With r²SCAN, we obtain for MgCdNiO4 (Imma, No. 74) a total magnetic moment per atom of 0.00 μB/atom.
Calculations on Pd5Be4P (P4/mmm) with GGA-PBEsol yield a total magnetic moment per atom of 0.00 μB/atom.